Compound; Case; Theory; Remark; Energy change on moving the defect from bulk silicon to its segregation site (negative if trapped) [eV]
diffusion of the pair of substitutional Ge and a vacancy on Si sites along the Σ7 (321)[-111] symmetric tilt grain boundary in diamond-cubic Si; defect charge state 0; PBEsol; not checked against measurements; -2.68